revPBE+D3(BJ) predicts that SrSn2As2 [R-3m] (+1.6% biaxial strain in the (0001) plane) (remark: without LO-TO splitting) has a highest-frequency Γ mode without LO–TO splitting of 189 cm⁻¹.
MACE-MPA-0 (machine-learned potential) gives Cd2SSe [P3m1] (-4.5% biaxial strain in the (0001) plane, other dimensions held) (remark: without LO-TO splitting) a highest-frequency Γ mode without LO–TO splitting of 279 cm⁻¹.
SevenNet-l3i5 (machine-learned potential) predicts that orthorhombic SrCaNb2O6 [Imm2, no. 44] (remark: without LO-TO splitting) has a highest-frequency Γ mode without LO–TO splitting of 608 cm⁻¹.
PET-MAD-S 1.6 (machine-learned potential) gives Nb6AsP5 [Cm] (remark: without LO-TO splitting) a highest-frequency Γ mode without LO–TO splitting of 376 cm⁻¹.
SevenNet-0 (machine-learned potential) predicts that monoclinic LuAg2RuO4 [C2/m, no. 12] (remark: without LO-TO splitting) has a highest-frequency Γ mode without LO–TO splitting of 530 cm⁻¹.
PBE+D3 predicts that a 2D sheet of Al2BN3 (biaxial in-plane strain ε = -2%) (remark: without LO-TO splitting) has a highest-frequency Γ mode without LO–TO splitting of 1237 cm⁻¹.
MACE-MPA-0 (machine-learned potential) predicts that hexagonal Y4P2O3 [P-6m2, no. 187] (remark: without LO-TO splitting) has a highest-frequency Γ mode without LO–TO splitting of 533 cm⁻¹.
DFT-PBE predicts that CsCl-type CoGa ((110) in-plane biaxial strain of +3%, no out-of-plane cell relaxation) (remark: without LO-TO splitting) has a highest-frequency Γ mode without LO–TO splitting of 214 cm⁻¹.
PET-OMat-S (machine-learned potential) predicts that tetragonal zinc silicon diarsenide [I-42d, no. 122] (in the CdSiAs2 lattice) (remark: without LO-TO splitting) has a highest-frequency Γ mode without LO–TO splitting of 338 cm⁻¹.
PET-OMat-S (machine-learned potential) predicts that orthorhombic ZrTaSi2 [Pmc21, no. 26] (remark: without LO-TO splitting) has a highest-frequency Γ mode without LO–TO splitting of 421 cm⁻¹.
PBE+D3 predicts that rhombohedral BiSbSeTe2 [R3m, no. 160] (pressure: 1.5 GPa) (remark: without LO-TO splitting) has a highest-frequency Γ mode without LO–TO splitting of 174 cm⁻¹.
DFT (r2SCAN) predicts that zinc-blende aluminum monophosphide [F-43m, no. 216] (remark: without LO-TO splitting) has a highest-frequency Γ mode without LO–TO splitting of 439 cm⁻¹. Experimentally, it has a zone-centre TO phonon of 54.5 meV (zincblende).
PET-OMAD-S (machine-learned potential) predicts that orthorhombic HfSnO4 [Cmmm, no. 65] ([100] axis strained uniaxially by -2.4%) (remark: without LO-TO splitting) has a highest-frequency Γ mode without LO–TO splitting of 775 cm⁻¹.
DFT-PBEsol gives rhombohedral GaMgInO4 [R3m, no. 160] (remark: without LO-TO splitting) a highest-frequency Γ mode without LO–TO splitting of 645 cm⁻¹.
AM05 predicts that rhombohedral ordered PbSe0.5Te0.5 [R-3m, no. 166] (pressure: 0.5 GPa) (remark: without LO-TO splitting) has a highest-frequency Γ mode without LO–TO splitting of 126 cm⁻¹.
PET-OMat-S (machine-learned potential) predicts that rhombohedral ordered Cd0.5Zn0.5Te [R3m, no. 160] (pressure: 2 GPa) (remark: without LO-TO splitting) has a highest-frequency Γ mode without LO–TO splitting of 177 cm⁻¹.
r²SCAN+D3(BJ) predicts that trigonal HfSnS2Se2 [P3m1, no. 156] (remark: without LO-TO splitting) has a highest-frequency Γ mode without LO–TO splitting of 332 cm⁻¹.
DFT-PBEsol gives anatase-type zirconium(IV) oxide [I41/amd, no. 141] ((110) in-plane biaxial strain of -3%, no out-of-plane cell relaxation) (remark: without LO-TO splitting) a highest-frequency Γ mode without LO–TO splitting of 688 cm⁻¹. As measured, unstrained ZrO2 (monoclinic, P21/c) has a highest zone-centre phonon of 757 cm⁻¹ (highest Raman-active mode, Raman spectroscopy).
DFT-PBEsol gives tetragonal LuNi2Si2 [I4/mmm, no. 139] (remark: without LO-TO splitting) a highest-frequency Γ mode without LO–TO splitting of 437 cm⁻¹.
DFT (r2SCAN) predicts that Mg2GaVP4 [I-4] (+2% biaxial strain in the (100) plane, other dimensions held) (remark: without LO-TO splitting) has a highest-frequency Γ mode without LO–TO splitting of 400 cm⁻¹.
DFT-PBEsol gives trigonal Al2InGa3As6 [P31m, no. 157] (-0.8% (0001) biaxial strain) (remark: without LO-TO splitting) a highest-frequency Γ mode without LO–TO splitting of 367 cm⁻¹.
SevenNet-0 (machine-learned potential) predicts that Ta2AsP [P-6m2] (+2% uniaxial strain along [11-20]) (remark: without LO-TO splitting) has a highest-frequency Γ mode without LO–TO splitting of 299 cm⁻¹.
DFT-PBE predicts that hexagonal TaV2C3 [P-6m2, no. 187] (remark: without LO-TO splitting) has a highest-frequency Γ mode without LO–TO splitting of 780 cm⁻¹.
DFT (r2SCAN) gives orthorhombic Pb3ZrTi2O9 [Pmm2, no. 25] (remark: without LO-TO splitting) a highest-frequency Γ mode without LO–TO splitting of 735 cm⁻¹.
DFT (LDA) gives WC-type NbN [P-6m2] (remark: without LO-TO splitting) a highest-frequency Γ mode without LO–TO splitting of 560 cm⁻¹.
PBE+D3(BJ) predicts that AlOCl [Pmmn] (remark: without LO-TO splitting) has a highest-frequency Γ mode without LO–TO splitting of 794 cm⁻¹.
DFT (r2SCAN) gives CsCl-type TiRu ([110] axis strained uniaxially by -1.2%) (remark: without LO-TO splitting) a highest-frequency Γ mode without LO–TO splitting of 238 cm⁻¹.
rigid-ion Morse (force field) predicts that orthorhombic TiSnO4 [Cmmm, no. 65] (remark: without LO-TO splitting) has a highest-frequency Γ mode without LO–TO splitting of 871 cm⁻¹.
DFT-PBE gives cubic SrTl [Pm-3m, no. 221] (+2.4% (001) biaxial strain) (remark: without LO-TO splitting) a highest-frequency Γ mode without LO–TO splitting of 83 cm⁻¹.
PET-OMAD-S (machine-learned potential) gives tetragonal ordered Ga0.5Al0.5Sb [P-4m2, no. 115] (remark: without LO-TO splitting) a highest-frequency Γ mode without LO–TO splitting of 323 cm⁻¹.
SevenNet-l3i5 (machine-learned potential) predicts that tetragonal CoNiCuAl [I-4m2, no. 119] (remark: without LO-TO splitting) has a highest-frequency Γ mode without LO–TO splitting of 326 cm⁻¹.
PBE+D3(BJ) predicts that trigonal WMoS2Se2 [P3m1, no. 156] (+2.4% (0001) biaxial strain) (remark: without LO-TO splitting) has a highest-frequency Γ mode without LO–TO splitting of 428 cm⁻¹.